First-principles data

Task: estimate the r²SCAN result for tetragonal TiCo5Ga4 intermetallic [P4/mmm, No. 123].
Answer: net magnetic moment 0.00 μB per atom

Task: estimate the r²SCAN result for monoclinic Sr3Ag4Ga2 intermetallic [C2/m, No. 12].
Answer: absorption of a small sphere in water (400 to 700 nm) 32 μm²/μm³ and absorption of a small sphere in water (700 to 1350 nm) 5.3 μm²/μm³